Computed values

[DFT (r2SCAN)] amorphous indium gallium zinc oxide with an atomic ratio of In:Ga:Zn = 1:2:1, Ga atom (bonded to 5 O; 2.79 Å from the defect) at an O vacancy (charge +2; the missing O was bonded to 1 In, 1 Ga and 1 Zn; nearest metals Zn at 2.4 Å, Ga at 2.8 Å, In at 2.9 Å, Ga at 3.1 Å and Ga at 3.2 Å) (remark: such values missed their lab check; a learned potential made the glass): ⁷¹Ga QCC (C_Q) = 27.4 MHz, quadrupolar asymmetry = 0.53
[DFT (r2SCAN)] 2H-tungsten diselenide, substitutional Re impurity at the W site (ReW), 2H polytype, at the measured lattice, charge -1, atom: Se with 2 W at 2.52 to 2.56 Å and 1 Re at 2.55 Å, 2.5 Å from the defect: ground-state q_Bader(Se) = -0.50 e, shift in the QTAIM atomic charge of Se from its value in the defect-free crystal = 0.04 e
[HSE06 ΔSCF on r2SCAN+rVV10 geometries] hydroxylated wurtzite ZnO(10-10) with 3.0 terminal OH, 3.0 bridging OH and 3.0 H2O per nm², surface Zn atom (bonded to 3 O, and to S of the adsorbate; 1.4 Å below the adsorbate-free surface's top heavy atom) beside reacted EtSH (split into C2H5S (on Zn) and H2O (with OH from the slab, with no bond to the surface)), surface coverage 0.75 nm⁻² (remark: its lab check passed, but had no case like this; its calibration, in a metal, may not carry over; other products may be lower): Zn 2p3/2 BE (vs. E_vac of the adsorbate-free surface, one-point calibration to experiment) = 1025.87 eV
[optB88-vdW//rev-vdW-DF2] Al(acac)(CH3)2 adsorbed on Al/Ru-terminated RuAl(110), acac: acetylacetonate (remark: the same calculation in rev-vdW-DF2 missed its lab check on binding energies): harmonic Gibbs free energy of adsorption at 10 Pa and 200 °C = -0.69 eV, harmonic Gibbs free energy of adsorption at 10 Pa and 300 °C = -0.35 eV, harmonic Gibbs free energy of adsorption at 10 Pa and 400 °C = -0.02 eV
[DFT (r2SCAN)] cubic boron nitride, Si interstitial defect (Si(i)) (remark: the spin is unsure; a lower state may be missing; the guest may have taken a host atom's site): N_unpaired (q = +4) = 0.0, N_unpaired (q = +2) = 0.0, N_unpaired (q = +1) = 1, N_unpaired (q = 0) = 0.0, N_unpaired (q = -1) = 1, local magnetic moment on the Si atom in charge state +1, within its PAW sphere = 0.06 μ_B
[RPBE] in-plane diffusion of P in the Σ3 (112)/[1-10] symmetric tilt GB of BCC Mo (remark: the same calculation in r2SCAN missed its lab check): energy change on segregation from the lowest-energy site in bulk Mo (negative if energetically favourable) = -0.43 eV
[hybrid DFT (HSE06)] hafnon (hafnium silicate), substitutional Mn impurity at the Hf site (MnHf), charge -2, spin 5/2, about D2d symmetry, nucleus: Si with 4 O at 1.60 to 1.64 Å, 3.61 Å from the atom with the most spin, mean of 4 alike (remark: the isotropic part lacks core polarization): Fermi-contact hyperfine coupling a for silicon-29 = -2.22 MHz, ²⁹Si dipolar hyperfine coupling T (A∥ = a_iso + 2T) = -0.40 MHz
[harmonic transition-state theory on rev-vdW-DF2] reaction Pt(CH3)2(CO)2* → Pt(CH3)(CO)2* + CH3* on Si-terminated PtSi(011) (axes b < a < c) precovered with 15.8 Si per nm², simulation cell of 1.58 nm² in the surface plane (remark: this method missed its lab check on clean surfaces' barriers; the surface itself rearranges; the barrier may be too high, as the path starts above the reactants' lowest state; the search may have missed a lower arrangement of the layer; may be too fast, as any rise to the separated fragments isn't counted): lg(k_fwd/s⁻¹) at 200 °C = 5.3, lg(k_fwd/s⁻¹) at 300 °C = 6.4, lg(k_fwd/s⁻¹) at 400 °C = 7.1
[DFT (r2SCAN)] PbSnSeTe monolayer of the SnS structure type whose top side carries Sn and Te and whose bottom side carries Pb and Se, in a form that is relaxed from a start with the two planes slid opposite ways, and the metals close together between the chalcogens, on the polar form's lattice (remark: not checked against measurements): E_tot w.r.t. the polar form = 328.36 meV per 4-atom cell
[LAK ΔSCF on r2SCAN geometries] amorphous oxide of In and Ga in the atomic ratio 1:5, Ga atom (with a share of the trapped electrons; neighbours O at 1.89, 1.91 and 1.94 Å; nearest metal Ga at 2.47 Å; 2.8 Å from the defect) at interstitial H (charge -1; as a hydroxyl; nearest metals Ga at 2.6 Å, In at 2.7 Å, Ga at 2.8 Å, Ga at 3.1 Å and Ga at 3.2 Å) (remark: not checked against measurements; a learned potential made the glass; metals trap two of the electrons, and in HSE06 such forms are almost never as stable as charge +1; includes a lasting rearrangement of the glass; without the cell's charged background, about 0.2 eV higher per unit of positive charge): ΔEB(Ga 2p) with respect to the pristine-film Ga average = -0.28 eV
[rev-vdW-DF2] solid Cr(C12H18)(CO)3 (C12H18 has SMILES Cc1c(C)c(C)c(C)c(C)c1C), crystalline molecular solid, Pbca phase, Z = 8 per primitive cell (remark: this method missed its lab check on differences between like compounds): Δ_subE_ZPE = -3.4 kJ mol⁻¹
[r2SCAN+rVV10] Si(110) covered by 1 ML H (one per top Si atom), etch step (*Si)SiCl3 + Cl(g) → *Si• + SiCl4(g) (Cl• breaking the last Si-Si back bond; once the site has reacted with 2 HCl), lateral cell area of 1.25 nm² (remark: the group breaks off before the etchant binds): Si-Cl separation at the saddle point (bond formed in the reaction) = 3.88 Å, Si-Si distance at the transition state, a bond that the reaction breaks = 3.43 Å, ν_imag of the transition state (lower bound) = 89 cm-1
[ωB97M-V/SMD//B3LYP-D4 with 12 explicit outer waters and a learned potential's vibrations] aqueous conversion of [Bi(H2PO4)2(H2O)4]⁺ (pentagonal pyramidal, singlet, ligand bound by 2 phosphoryl O, protonated at phosphoryl O ×4) to [Bi(H2PO4)2(H2O)6]⁺ (dodecahedral, singlet, ligand bound by 2 phosphoryl O, protonated at phosphoryl O ×4), balanced by liquid water; ligand, in any protonation state: phosphate (remark: not checked against measurements; unsure by about 10 kJ/mol): ΔG°(25 °C) = 3.0 kJ mol⁻¹
[LDA on r2SCAN+rVV10 geometries] substrate-free HfO2 film 6 cation layers thick, cut parallel to the (001) plane of the monoclinic P21/c crystal, 2 × 1 lateral supercell, no passivation, Ba_Hf ×1 and V_O ×1 per 53 Å² cell, dopants in the outermost cation plane (remark: the same calculation in r2SCAN+rVV10 missed its lab check; includes a lasting rearrangement of the host): barium segregation energy from the film interior, negative if favorable = -4.211 eV per Ba
[DFT (r2SCAN)] MgZnO2 (Pmc21) with F on 3.12% of the O sites (1.3×10²¹ cm⁻³), ordered alloy, periodic array of neutral dopants, site beside 2 Mg and 2 Zn, at the undoped r2SCAN lattice, site symmetry m, no spin-orbit coupling (remark: the same calculation in HSE06 missed its lab check; another form is close in energy, and other methods may prefer it): computed band gap change of the undoped host at the same electron concentration in a jellium background = -0.030 eV, blue shift of the absorption edge of the undoped host at the same electron concentration in jellium = 1.085 eV, electron effective mass from the plasma frequency (undoped host in jellium, same n) = 0.505 mₑ, Drude plasma frequency of the pristine host with the same electron concentration and a uniform compensating background = 1.90 eV
[HISS] wurtzite GaN (P63mc), P on N's site next to a vacancy of N, net spin 1 μB at charge 0 and 0 μB at charge -1 (remark: such values missed their lab check): free-to-bound emission linewidth at 0 K (hole capture in charge state -1) = 0.41 eV